DFT results

The (110) surface plane of Mg2TaN3 (No. 15) (14.9 Å slab) was studied in r2SCAN+SOC, where its EA equals 2.14 eV.
The (100) surface plane of Zr4NiGe (No. 97) (13.0 Å slab) was studied in r2SCAN meta-GGA, where its DOS near EF (about ±0.2 eV) equals 1.128 states/eV per atom.
LaFe (P63/mmc) was studied in PBEsol+DMFT, where its long-time d-shell moment in the paramagnet (maximum over sites) equals 0.927 μ_B and its largest unscreened (instantaneous) d-shell local moment equals 1.984 μ_B.
Within DFT-LDA, the (001) surface plane of Rb3Mn2Br7 (No. 139) (13.6 Å slab) (remark: not the ground state) is found to have a largest local spin magnetic moment μ_spin of 4.535 μ_B.
Ga substituting for V in YVO4 (I41/amd) (1 in 8) was studied in r2SCAN meta-GGA, where its total spin moment per cell equals 2 μ_B and its largest local spin magnetic moment μ_spin equals 0.378 μ_B.
Within r2SCAN meta-GGA, ordered In0.6Al0.4P0.6Sb0.4 (No. 8) is found to have a ΔEf of -0.37 eV atom⁻¹.
Sb-site Bi in α-magnesium silver antimonide (1-in-8 replacement) was studied in DFT (PBEsol), where its DOS near EF (about ±0.4 eV) equals 0.133 states/eV per atom.
Within r2SCAN meta-GGA, Ti substituting for Y (6-fold site) in YCo3Ga2 (P6/mmm) (1 in 6) (remark: doubtful) is found to have an a-axis lattice constant of 8.704 angstrom, a lattice parameter c of 4.028 angstrom, a mean dopant-site bond length (CN = 6) of 2.612 angstrom and a relative change in mean atomic volume of -1.001 %.
ordered Sn0.4Ge0.6 (No. 5) was studied in HSE06 hybrid DFT, where its DOS near EF (about ±0.4 eV) equals 0.024 states/eV per atom.
Within HISS, a (100) film of SrO2 (about 10 Å thick, with S for the outermost O) is found to have an EA of 2.46 eV.
Within WC, a neutral Mg vacancy defect in ordered Mg0.25Zn0.75S0.25Se0.75 (No. 8) (32-atom host supercell) is found to have a calculated max. energy gap near EF of 1.748 eV and a calculated energy gap between occupied and unoccupied states of 0.000 eV.
Within r2SCAN meta-GGA, ordered ScTe0.75Se0.25 (No. 12) is found to have a calculated density of 5.468 g/cm^3, an average nearest-neighbor distance ⟨dNN⟩ of 2.827 angstrom, an a-axis lattice constant of 28.25 angstrom, a b of 4.029 angstrom, a lattice parameter c of 7.062 angstrom and an interaxial angle β in the conventional cell of 104.2 °.
Within PET-OMat-S (machine-learned potential), neutral H in an interstitial position in ordered Sr0.25Ca0.75Au (No. 123) (32-atom host supercell, chemical potentials taken from the elemental phases) is found to have a formation enthalpy of -0.03 eV.
Within rev-vdW-DF2, a neutral Al antisite on the Ca site in Ca2Rh3Al (No. 166) (24-atom host supercell, chemical potentials taken from the elemental phases) (remark: doubtful: it includes the strain energy of another functional's geometry) is found to have a formation enthalpy of 0.39 eV.
Lu-site Nb in zircon-type lutetium orthovanadate (1-in-6 replacement) was studied in r2SCAN meta-GGA, where its energy of substitution equals 4.86 eV.
The (0001) surface plane of Co3PtNi3 (No. 176) (6.1 Å slab) was studied in HSEsol (remark: doubtful: it includes the strain energy of another functional's geometry), where its E_surf equals 1.70 J m-2.
Within DFT (PBEsol), Cu2InSeS2 (No. 9) is found to have a minimum optical phonon frequency ω_min at the Γ point (imaginary modes negative) of 53.71 cm-1.
Within r2SCAN meta-GGA, the (010) surface plane of ZnInNO (No. 26) (11.6 Å slab) is found to have an EA of 5.17 eV.
ordered Hf2NiAs0.75P0.25 (No. 8) was studied in HISS (remark: doubtful: it includes the strain energy of another functional's geometry), where its enthalpy of mixing ΔH_mix from the P21/m end members Hf2NiP and Hf2NiAs equals 1.819 meV per atom.
The (111) surface plane of Cu3Au-type PtCu3 (6.4 Å slab) was studied in DFT-LDA, where its calculated bandgap equals 0.00 eV. In the lab, bulk PtCu3 (ordered L1_2, Pm-3m) shows a band gap of 0 eV (metallic, no gap).
A neutral Fe-on-Al antisite (14-fold site) in NdFe4Al8 (I4/mmm) (26-atom cell, from the pure elements) was studied in rMS-RPBEl (remark: doubtful: it includes the strain energy of another functional's geometry), where its formation enthalpy equals 0.72 eV.
Within DFT (PBEsol), the (010) surface plane of KCNSe (No. 57) (16.7 Å slab) is found to have an E_surf of 0.18 J m-2.
A neutral Ag vacancy defect (next to 4 Ag and 6 Al) in YAg5Al7 (No. 5) (26-atom host supercell, chemical potentials taken from the elemental phases) was studied in DFT (PBEsol), where its formation enthalpy equals 0.81 eV.
Within PET-OMat-S (machine-learned potential), Ni6Zn2C (No. 225) is found to have a ΔEf of -0.19 eV atom⁻¹.
YAgAl (No. 189) was studied in DFT (PBEsol), where its DOS near EF (about ±0.2 eV) equals 0.623 states/eV per atom.
S-site Cl (site 6 of 7) in TiMo3S7Se (No. 6) (1-in-28 replacement) was studied in rVV10, where its energy of substitution equals -0.91 eV.
Within DFT-LDA, Li3AlGa2O6 (C2/m) (remark: doubtful: it includes the strain energy of another functional's geometry) is found to have a ΔEf of -2.56 eV atom⁻¹.
Within HSE06+D3(BJ), Zr2Sn3S3Se7 (No. 8) is found to have a calculated max. energy gap near EF of 0.637 eV and a calculated energy gap between occupied and unoccupied states of 0.637 eV.
Within HSE06 hybrid DFT, a neutral Zr-on-Ti antisite in ZrTi3C2 (P-3m1) (36-atom cell, from the pure elements) (remark: doubtful: it includes the strain energy of another functional's geometry) is found to have a formation enthalpy of 0.19 eV.
A neutral Al interstitial in In3Ga3AlSb7 (P1) (28-atom cell, from the pure elements) was studied in HSE06 hybrid DFT (remark: doubtful), where its formation enthalpy equals 2.37 eV.
The (110) surface of LaSc2Al3 (P4/mmm) (7.3 Å film) was studied in DFT-LDA, where its DOS near EF (about ±0.2 eV) equals 1.079 states/eV per atom.
Within r2SCAN meta-GGA, Sn-site Pb in TiCoSn (No. 62) (1-in-8 replacement) is found to have an energy of substitution of 0.78 eV.